First-principles data

We ran hybrid DFT (HSE06) on disodium sulfite (#147) and found that its calculated band gap is 6.5 eV.
We ran r²SCAN+rVV10 on Bi$_{3}$W$_{2}$SbO$_{12}$ (#1) and found that its volume is 13 Å³ per atom.
Experimentally, Y2S3 (P21/m) has a formation enthalpy of -1180 kJ/mol, or -2.446 eV/atom (298 K). When diyttrium trisulfide (#12) is calculated with DFT (r2SCAN), the formation energy is -2.3 eV per atom.
We ran DFT (r2SCAN) on the (30$\bar{1}$) Zn$_{2}$Ge$_{2}$AsP$_{3}$ surface (#5) and found that its surface energy is 0.9 J/m².
We ran an independent-particle absorption spectrum (r²SCAN+rVV10, shifted to HSE06's gap) on ZnMnIn$_{4}$S$_{8}$ (#8) and found that its limiting solar efficiency of a film 30 nm thick is 1.79 %, its calculated height of the onset of absorption above the band gap is 0.90 eV, its birefringence at 589 nm is 0.150 and its refractive index at 589 nm is 2.58.
We ran DFT (r2SCAN) on the (041) SmZnSb$_{2}$ surface (#20) (remark: perhaps lowered by a distortion) and found that its surface energy is 0.5 J/m².
We ran r²SCAN with the gap of HSE06, with independent particles on MgSn$_{2}$O$_{5}$ (#63) and found that its highest principal long-wave refractive index is 1.84 and its energy of the single oscillator that stands for its dispersion is 9.7 eV.
When ScHfSn (#129) is calculated with DFT (r2SCAN), the spin polarisation of the current, negative for the minority spin is 0.00 %, the lowest plasma frequency of any direction is 1.62 eV, the highest plasma frequency of any direction is 3.26 eV, the resistivity times mean free path is 24.2 10⁻¹⁶ Ω m², the resistivity times mean free path, along the best axis is 18.3 10⁻¹⁶ Ω m² and the resistivity times mean free path, along the worst axis is 68.2 10⁻¹⁶ Ω m².
When barium hexagallate (#186) (temperature: 300, mass of: Ba, mass: 87.6) is calculated with Boltzmann equation in r²SCAN, with Ba's mass set to 87.6, the mean width of the phonons, as a share of their frequency, at 300 K by the Boltzmann equation in r2SCAN, with one element's mass changed is 2.25 %, the share of the lattice thermal conductivity that is tunnelling between modes at 300 K by the Boltzmann equation in r2SCAN, with one element's mass changed is 17.14 %, the share of the heat-carrying phonons' scattering that is by four-phonon collisions at 300 K by the Boltzmann equation in r2SCAN, with one element's mass changed is 5.1 % and the free path beyond which half of the heat is carried at 300 K by the Boltzmann equation in r2SCAN, with one element's mass changed is 19.4 nm.
We ran r²SCAN, at 300 K with vibrations on CaTaN$_{2}$ (#166) and found that its volume at 300 K with vibrations by r2SCAN is 12.16 Å³ per atom.
When Zr$_{4}$TaC$_{4}$ (#87) is calculated with r²SCAN+rVV10, the density is 7.86 g/cm³, the energy above competing phases is 75 meV/atom, the cohesive energy is 7.90 eV/atom and the states at Fermi level is 0.44 per eV per atom.
When Ni$_{2}$PdSi$_{4}$ (#166) is calculated with DFT (r2SCAN), the net magnetic moment is 0.0 μB per atom.
When Pd$_{5}$GeSb (#185) is calculated with DFT (r2SCAN), the volume is 16 Å³ per atom.
When CoPt3 (Pm-3m) is calculated with DFT (r2SCAN), the bulk modulus is 244 GPa.
When Ba4GaO (Cmcm) is calculated with DFT (r2SCAN), the density is 4.76 g/cm³, the energy above competing phases is 109 meV/atom, the cohesive energy is 3.29 eV/atom and the states at Fermi level is 0.43 per eV per atom.
We ran DFT (r2SCAN) on ScTaC (#59) and found that its formation energy is -0.6 eV per atom.